SnSi6C7 (R3m); r2SCAN; lattice parameter a: 3.149 angstrom; c-axis length: 54.30 angstrom
MoReS2Se2 (Cm); PBE+D3(BJ); lattice parameter a: 12.50 angstrom; lattice parameter b: 3.171 angstrom; c-axis length: 5.559 angstrom; ρ: 7.690 g/cm^3; nearest-neighbor distance averaged over all atoms: 2.428 angstrom; cell angle beta (conventional cell): 98.73 °
CrSnO4 (Cmmm); PBEsol; lattice parameter a: 6.503 angstrom; lattice parameter b: 6.537 angstrom; c-axis length: 3.054 angstrom; ρ: 6.004 g/cm^3; nearest-neighbor distance averaged over all atoms: 1.934 angstrom; smallest interatomic separation: 1.905 angstrom
Ge4Si3 (Cm), Sn substituting for Ge (site 4 of 8), 1 in 24; PBE; lattice parameter a: 6.926 angstrom; lattice parameter b: 3.999 angstrom; c-axis length: 22.95 angstrom; mean dopant-site bond length (CN = 4): 2.587 angstrom; relative change in mean atomic volume: 1.127 %
ordered In0.5Al0.5Sb (R3m); PBE; lattice parameter a: 4.545 angstrom; c-axis length: 22.29 angstrom
InGaN2 (R3m); PBE; lattice parameter a: 3.394 angstrom; c-axis length: 16.73 angstrom
B2 CoHf (Pm-3m), hafnium-site scandium, 1-in-16 replacement; PBEsol (remark: not the ground state); lattice parameter a: 3.105 angstrom; mean dopant-site bond length (CN = 8): 2.731 angstrom; relative change in mean atomic volume: -0.013 %
ordered Na0.5Li0.5NbO3 (R3); r2SCAN; lattice parameter a: 5.337 angstrom; c-axis length: 13.88 angstrom
Li2MnCoAs2 (P-4m2); PBE (remark: doubtful); lattice parameter a: 3.809 angstrom; c-axis length: 6.260 angstrom; ρ: 5.075 g/cm^3; nearest-neighbor distance averaged over all atoms: 2.500 angstrom; smallest interatomic separation: 2.403 angstrom
ordered Ge0.5Si0.5O2 (I4_1md); PBEsol; lattice parameter a: 6.096 angstrom; c-axis length: 5.576 angstrom; ρ: 5.280 g/cm^3; nearest-neighbor distance averaged over all atoms: 1.791 angstrom; smallest interatomic separation: 1.767 angstrom
Ga2AlAs3 (gallium aluminum arsenide) (Cm), arsenic-site selenium (next to 1 Al and 3 Ga), -1% biaxial strain in the (001) plane, 1/15 doping; PBEsol; lattice parameter a: 7.012 angstrom; lattice parameter b: 11.91 angstrom; c-axis length: 3.973 angstrom; mean dopant-site bond length (CN = 4): 2.547 angstrom; relative change in mean atomic volume: 0.788 %
TiNbAlC (titanium niobium aluminum carbide) (P-3m1), niobium-site vanadium, 12.5% V doping; PBEsol; lattice parameter a: 3.051 angstrom; c-axis length: 13.72 angstrom; mean dopant-site bond length (CN = 3): 2.051 angstrom; relative change in mean atomic volume: -1.177 %